DFT results

We ran r2SCAN on HSE06 geometries on F on O's site next to F on O's site in Si2N2O in Cmc21 (charge -1, spin 1/2, about Cs symmetry, nucleus: N with 3 Si at 1.72 to 1.77 Å, 1.77 Å from the atom with the most spin, mean of 2 alike) (remark: this charge is never the stable one) and found that its ¹⁴N nuclear quadrupole coupling constant is -2.40 MHz and its net unpaired spin inside the atomic Voronoi polyhedron is 0.040 electrons.
When As on N's site next to Fe on Ga's site in wurtzite GaN in P63mc (charge 0, spin 5/2, about C3v symmetry, nucleus: N with 3 Ga at 1.94 Å and 1 Fe at 1.95 Å, 1.95 Å from the atom with the most spin, mean of 3 alike) is calculated with r2SCAN on HSE06 geometries, the ¹⁴N nuclear quadrupole coupling constant is -1.22 MHz and the net unpaired spin inside the atomic Voronoi polyhedron is 0.182 electrons.
We ran r2SCAN on HSE06 geometries on a pair made of a substitutional B impurity at the Al site and interstitial N (B_Al–Nᵢ) in AlN (charge +2, spin 1/2, about Cs symmetry, nucleus: N with 1 N at 1.41 Å and 3 Al at 1.94 to 2.21 Å, 1.41 Å from the atom with the most spin) and found that its ¹⁴N nuclear quadrupole coupling constant is 5.59 MHz and its net unpaired spin inside the atomic Voronoi polyhedron is 0.120 electrons.